formula & space group & system & theory & remark & result \\
\hline
In-Ga-Zn oxide (amorphous, 2:3:1 metal atomic ratio) & - & Ga atom (bonded to 4 O; 3.73 Å from the defect) at interstitial H (charge +1; as a hydroxyl; nearest metals Ga at 2.4 Å, In at 2.6 Å, In at 2.9 Å, Zn at 3.0 Å and Ga at 3.1 Å) & HSE06 on r²SCAN geometries & such values missed their lab check; a learned potential made the glass; includes a lasting rearrangement of the glass & quadrupole coupling C_Q of ⁷¹Ga -21.2 MHz \\
gas-phase dissociative electron attachment e⁻ + Me2S → CH3SCH2 + H⁻ & - & parent molecule: dimethyl sulfide & ωB97M-V//ωB97X-D3(BJ) & not checked against measurements & thermochemical threshold energy at 0 K 3.19 eV \\
amorphous Al2O3 with 7.2 OH per nm² & - & reaction [C11H19O2]* + MoO2Cl2 → Cl* + [C11H19O2]MoO2Cl* at a full inhibitor layer of 2,2,6,6-tetramethyl-3,5-heptanedione (enol) (bound by Hthd + OH* → C11H19O2* + H2O; 1.8 per nm²), less one molecule per cell,, 1.11 nm² cell & HSE06-D3(BJ)//r²SCAN+rVV10 & not checked against measurements; in the adsorbed product the ligand only bridges to the surface; one patch of a glass that a learned potential made; the slab has a lower form & reaction energy (from the separated reactants to the adsorbed products) -1.12 eV \\
amorphous Ga$_{2}$O$_{3}$ (a-Ga$_{2}$O$_{3}$) & - & O atom (bonded to 4 Ga; 2.87 Å from the defect) at an O vacancy holding one H (charge +1; as H on metal; the missing O was bonded to 3 Ga; nearest metals Ga at 1.7 Å, Ga at 1.9 Å, Ga at 2.5 Å, Ga at 3.1 Å and Ga at 3.5 Å) & LAK on r²SCAN geometries & such values missed their lab check; a learned potential made the glass & quadrupole coupling C_Q of ¹⁷O -1.75 MHz \\
reaction Rh(cod)(Cp)* → Rh(cyclo[CH2CH2CHCHCH2CHCHCH])(Cp)* + H* on Rh(111) precovered with 10.2 H per nm² & - & 1.57 nm² cell, cod: 1,5-cyclooctadiene & harmonic transition-state theory on rev-vdW-DF2 & this method missed its lab check on clean surfaces' barriers; any barrier to entering the layer is left out; may be too fast, as any rise to the separated fragments isn't counted & log10 of the reaction probability per collision from the gas (300 °C, if the layer doesn't block it) 0.0 \\
amorphous InGaZnO$_{4}$ surface with an OH density of 6.9 nm⁻² & - & reaction O-H* + O-SiH2(NEt2)* → (O)2SiH2* + HNEt2 (later ligand exchange; following O-H* + SiH2(NEt2)2 → O-SiH2(NEt2)* + HNEt2; the grafted Si is bonded to one O of the surface), 1.16 nm² surface cell & ωB97M-V//r²SCAN+rVV10 & not checked against measurements; may be largely strain; one patch of a glass that a learned potential made & reaction energy (to the separated products) 1.65 eV; reaction energy (to the adsorbed products, before desorption) 0.72 eV; desorption energy of the gaseous product 0.93 eV \\
gas-phase reaction MgCl(OEt) → MgCl + OEt & - & - & a collision-limit estimate on r²SCAN-D4//PBE0-D3(BJ) & not checked against measurements & log10 of an upper bound on the high-pressure rate constant in s⁻¹ (200 °C) -21.8; log10 of an upper bound on the high-pressure rate constant in s⁻¹ (300 °C) -14.8; log10 of an upper bound on the high-pressure rate constant in s⁻¹ (400 °C) -9.8 \\
reaction of HCl with the aluminum silicate model compound Al(OH)$_{2}$(H$_{2}$O)-OSi(OH)$_{3}$ to break the Al–O bond under aqueous conditions & - & with 3 extra waters treated explicitly, 1 mol L⁻¹ preassembled etchant, metal first coordinates the incoming group & r²SCAN-D4/SMD//B3LYP-D4 & this method missed its lab check; the change with temperature is unreliable; the metal has fewer neighbors than in many solids, so may react far more easily than its film; the metal may hold too few waters; ωB97M-V's barriers on metals are below measured ones; forms with a further bridge, which can be much lower, were left out & log10 of the Eyring rate per bond in s⁻¹ (80 °C, 1 mol/L of preassociated etchant) 5.9 \\
bare Ru(0001) & - & reaction Ru(EtCp)2 → C14H17Ru* + H* (by C-H scission; Ru(EtCp)2 = bis(ethylcyclopentadienyl)ruthenium) at a full inhibitor layer of 1,2-ethanedithiol (bound by ethanedithiol → C2H5S2* + ½ H2; 3.2 per nm²), 1.57 nm² cell, gas at 10 Pa & transition-state theory on optB88-vdW//r²SCAN+rVV10 & not checked against measurements; other bonds change too; the inhibitors move aside, over an unknown barrier; with estimated vibrations & log10 of the reverse rate constant in s⁻¹ (250 °C) 9.7 \\
4H-SiC & P63mc & vacancy of C next to a vacancy of C, 4H polytype, charge +1, spin 1/2, on the hexagonal site of C and the quasi-cubic site of C, about Cs symmetry, nucleus: Si with 4 C at 1.88 to 1.90 Å, 3.05 Å from the atom with the most spin, mean of 2 alike & HSE06 hybrid DFT & - & net spin on the atom (in its Voronoi cell) 0.015 electrons; net s spin on the atom (in its PAW sphere) 0.002 electrons; net p spin on the atom (in its PAW sphere) 0.006 electrons; net d spin on the atom (in its PAW sphere) 0.003 electrons \\
single K atom on a freestanding h-BN sheet, one layer thick, with a divacancy & - & as-landed position, N$_{sheet}$ = 70 with PBC & HSE06+rVV10 on r²SCAN+rVV10 geometries & - & highest filled level relative to the vacuum (on the atom's side) -5.26 eV; lowest empty level relative to the vacuum (on the atom's side) -2.51 eV \\
gas-phase reaction HfCpCl3 + SiH(OSiH3)3 → Hf(Si(OSiH3)3)Cl3 + CpH & - & second reactant: a molecular model of a hydride; surface modeled: silica & transition-state theory with Eckart tunneling on r²SCAN-D4//ωB97X-D3(BJ) & not checked against measurements; another of the model's groups binds in the highest saddle, which may lie too low & log10 of the rate constant in cm³ molecule⁻¹ s⁻¹ (100 °C, high-pressure limit) -50.0; log10 of the rate constant in cm³ molecule⁻¹ s⁻¹ (200 °C, high-pressure limit) -43.0; log10 of the rate constant in cm³ molecule⁻¹ s⁻¹ (300 °C, high-pressure limit) -38.3; log10 of the rate constant in cm³ molecule⁻¹ s⁻¹ (400 °C, high-pressure limit) -35.1 \\
HCO(ads) on HfN(100) with Hf/N termination & - & - & rev-vdW-DF2 & this method missed its lab check; the program warned about an electronic state & formation energy (against CH4(g), H2O(g) and H2(g)) 0.91 eV \\
the gas-phase insertion AlF3 + SiH2 → Al(SiH2F)F2 & - & - & ωB97M-V//ωB97X-D3(BJ) & this method missed its lab check on activation energies & transition-state enthalpy at 298 K (relative to the separated reactants, singlet path, step 2 of 2) -130.7 kJ/mol \\
wurtzite AlN with La on 25% of the cation sites & - & stress-free, one quasi-random Al36La12N48 cell, uniform polarization reversal through the layered hexagonal structure & r²SCAN+rVV10 & this method missed its lab check; real films switch at far lower fields & intrinsic coercive field from the path's steepest slope (forward) 36.3 MV/cm; intrinsic coercive field from the path's steepest slope (backward) 29.2 MV/cm \\
aqueous HF + HCl etch step that breaks the Ge-Si bond of the SiGe model cluster GeH$_{2}$(SiH$_{3}$)-SiH$_{3}$ & - & 3 further explicit waters, etchant at 1 mol/L, its parts already together, an alternative to the lowest path found, dissociative path & ωB97M-V/C-PCM//B3LYP-D4 & this method missed its lab check; rough, as a constrained structure stands in for a saddle; ωB97M-V's barriers for Ge and SiGe are far above those from measured etch rates & Gibbs energy barrier at 25 °C (largest rise from the reactants or any minimum reached first) 179.0 kJ/mol \\